non-crystalline Ta0.52Sc0.26Hf0.17Si0.05O2.13
functional: r2SCAN with HSE06's shift
remark: a learned potential made the glass
computed Tauc gap: 4.84 eV
n (λ = 633 nm): 2.094

non-crystalline Ge30S59Sb11
functional: r2SCAN with HSE06's shift
remark: a learned potential made the glass; this method failed a lab check: Tauc gap, between like materials
computed Tauc gap: 1.73 eV

non-crystalline La0.35Sc0.26Ti0.23Zr0.16O1.695
functional: r2SCAN with HSE06's shift
remark: a learned potential made the glass
computed Tauc gap: 4.64 eV
n (λ = 633 nm): 2.116

non-crystalline Hf0.51La0.29Sc0.2OxNy (N/(N+O) = 0.5)
functional: r2SCAN with HSE06's shift
remark: a learned potential made the glass
computed Tauc gap: 3.17 eV
n (λ = 633 nm): 2.441

non-crystalline Hf0.57Zr0.43OxNy (N/(N+O) = 0.2)
functional: r2SCAN with HSE06's shift
remark: a learned potential made the glass
computed Tauc gap: 3.68 eV
n (λ = 633 nm): 2.318

non-crystalline As14Sb26Se60
functional: r2SCAN with HSE06's shift
remark: a learned potential made the glass; this method failed a lab check: Tauc gap, between like materials
computed Tauc gap: 1.37 eV

non-crystalline Y2O3
functional: r2SCAN with HSE06's shift
remark: a learned potential made the glass
computed Tauc gap: 5.14 eV
n (λ = 633 nm): 1.982

non-crystalline Hf0.59Ta0.34Ba0.07O2.1
functional: r2SCAN with HSE06's shift
remark: a learned potential made the glass
computed Tauc gap: 4.99 eV
n (λ = 633 nm): 2.068

non-crystalline Al0.93Hf0.07O1.535
functional: r2SCAN with HSE06's shift
remark: a learned potential made the glass
computed Tauc gap: 5.89 eV
n (λ = 633 nm): 1.719

non-crystalline Sn0.46Zn0.32In0.22O1.57
functional: r2SCAN with HSE06's shift
remark: a learned potential made the glass
computed Tauc gap: 2.13 eV
n (λ = 633 nm): 2.098

non-crystalline Si0.89Zr0.11OxNy (N/(N+O) = 0.76)
functional: r2SCAN with HSE06's shift
remark: a learned potential made the glass
computed Tauc gap: 3.62 eV
n (λ = 633 nm): 2.038

amorphous Ge43Sb5Te44S8
functional: r2SCAN with HSE06's shift
remark: a learned potential made the glass; this method failed a lab check: Tauc gap, between like materials
computed Tauc gap: 0.421 eV

glassy Hf-Zr-Y-O (cation ratio Hf:Zr:Y = 40:36:24)
functional: r2SCAN with HSE06's shift
remark: a learned potential made the glass
computed Tauc gap: 5.29 eV
n (λ = 633 nm): 2.111

amorphous Si86Ca14 oxynitride with 31% N
functional: r2SCAN with HSE06's shift
remark: a learned potential made the glass
computed Tauc gap: 5.63 eV
n (λ = 633 nm): 1.687

non-crystalline Hf0.62Mg0.23Zr0.15O1.77
functional: r2SCAN with HSE06's shift
remark: a learned potential made the glass
computed Tauc gap: 5.45 eV
n (λ = 633 nm): 2.045

non-crystalline Si0.58B0.21Ca0.21OxNy (N/(N+O) = 0.29)
functional: r2SCAN with HSE06's shift
remark: a learned potential made the glass
computed Tauc gap: 5.64 eV
n (λ = 633 nm): 1.692

amorphous Si80Al20 oxynitride with 44% N
functional: r2SCAN with HSE06's shift
remark: a learned potential made the glass
computed Tauc gap: 5.24 eV
n (λ = 633 nm): 1.767

non-crystalline Al0.56Hf0.44OxNy (N/(N+O) = 0.5)
functional: r2SCAN with HSE06's shift
remark: a learned potential made the glass
computed Tauc gap: 3.75 eV
n (λ = 633 nm): 2.177

non-crystalline In0.92W0.08O1.62
functional: r2SCAN with HSE06's shift
remark: a learned potential made the glass
computed Tauc gap: 2.60 eV
n (λ = 633 nm): 2.150

non-crystalline Ge26Se40Si34
functional: r2SCAN with HSE06's shift
remark: a learned potential made the glass; this method failed a lab check: Tauc gap, between like materials
computed Tauc gap: 1.14 eV

amorphous Ge27Te37Se26S10
functional: r2SCAN with HSE06's shift
remark: a learned potential made the glass; this method failed a lab check: Tauc gap, between like materials
computed Tauc gap: 0.868 eV

non-crystalline As16Ge24Se30Te30
functional: r2SCAN with HSE06's shift
remark: a learned potential made the glass; this method failed a lab check: Tauc gap, between like materials
computed Tauc gap: 0.833 eV

non-crystalline Nb0.54Ta0.37Si0.09O2.455
functional: r2SCAN with HSE06's shift
remark: a learned potential made the glass
computed Tauc gap: 4.32 eV
n (λ = 633 nm): 2.063

non-crystalline As19Sb21Se35Te25
functional: r2SCAN with HSE06's shift
remark: a learned potential made the glass; this method failed a lab check: Tauc gap, between like materials
computed Tauc gap: 1.03 eV

non-crystalline Hf0.88Sr0.12OxNy (N/(N+O) = 0.11)
functional: r2SCAN with HSE06's shift
remark: a learned potential made the glass
computed Tauc gap: 4.40 eV
n (λ = 633 nm): 2.108

amorphous Hf90Si10 oxide
functional: r2SCAN with HSE06's shift
remark: a learned potential made the glass
computed Tauc gap: 5.64 eV
n (λ = 633 nm): 2.034

non-crystalline La0.49Zr0.24Sr0.21Hf0.06O1.545
functional: r2SCAN with HSE06's shift
remark: a learned potential made the glass
computed Tauc gap: 5.15 eV
n (λ = 633 nm): 2.026

non-crystalline Sb27Se54Si19
functional: r2SCAN with HSE06's shift
remark: a learned potential made the glass; this method failed a lab check: Tauc gap, between like materials
computed Tauc gap: 1.27 eV

non-crystalline Si0.48Al0.34Ca0.18OxNy (N/(N+O) = 0.31)
functional: r2SCAN with HSE06's shift
remark: a learned potential made the glass
computed Tauc gap: 5.20 eV
n (λ = 633 nm): 1.747

amorphous Si71Ca29 oxynitride with 66% N
functional: r2SCAN with HSE06's shift
remark: a learned potential made the glass
computed Tauc gap: 4.80 eV
n (λ = 633 nm): 1.894

amorphous Ge25Sb14Se55Te6
functional: r2SCAN with HSE06's shift
remark: a learned potential made the glass; this method failed a lab check: Tauc gap, between like materials
computed Tauc gap: 1.32 eV

amorphous Si70Al30 oxynitride with 15% N
functional: r2SCAN with HSE06's shift
remark: a learned potential made the glass
computed Tauc gap: 5.76 eV
n (λ = 633 nm): 1.610